First-principles data

L12 CrPt3 [Pm-3m]
functional: PBEsol+DMFT
largest lasting moment of a d shell in the paramagnet: 3.508 μB
largest instantaneous moment of a d shell: 3.756 μB

V₃CoNi₂Si₃ [No. 156], (112̄0) facet, 3.7 Å film
functional: DFT-PBEsol
net moment: 0.18 μB/atom